Simulation summary

C<sub>20</sub>H<sub>10</sub>N<sub>4</sub>S<sub>2</sub> (P-1) (at p = 2 GPa) was studied in DFT-LDA, where its calculated smallest direct gap equals 0.771 eV.